Calculated properties

crystal; space group; system; experiment; method; remark; specific surface energy [J/m^2]
CsMn2P2(101) slab; I4/mmm; t_film = 7.3 Å; -; GGA-PBEsol; -; 1.0
Pt2Sn3(0001) slab; P63/mmc; t_film = 19.5 Å; -; r²SCAN; -; 0.8
B2CNi2Y(100) slab; I4/mmm; t_film = 7.1 Å; -; GGA-PBE; -; 2.1
HfNiSi2; Pmn21; (100) surface, 5.7 Å film; -; GGA-PBEsol; -; 1.7
Pb5SeTe4(110) slab; I4/mmm; t_film = 9.6 Å; -; PET-MAD-S 1.6 (machine-learned potential); -; 0.3
O2Ti(010) slab; Pnma; t_film = 5.7 Å; O2Ti (rutile, P42/mnm): mean surface energy 2.2 J/m² (anhydrous surface); GGA-PBEsol; doubtful: it includes the strain energy of another functional's geometry; 0.3
F4NaY(11-20) slab; R-3m; t_film = 5.7 Å; -; vdW-DF; -; 0.6
As2Ga3Sb(010) slab; Imm2; t_film = 6.3 Å; -; AM05; doubtful: it includes the strain energy of another functional's geometry; 0.6
GeO4Si(110) slab; C2221; t_film = 10.1 Å; -; MACE-MPA-0 (machine-learned potential); -; 1.1
CdZnO2; P3m1; (11-20) surface, 8.4 Å film; -; r²SCAN; -; 0.8
CsTaTe3(10-10) slab; P63/mmc; t_film = 6.9 Å; -; PET-OMat-S (machine-learned potential); -; 0.0
GeTe4Zr(110) slab; Cmc21; t_film = 3.9 Å; -; r²SCAN; -; 0.4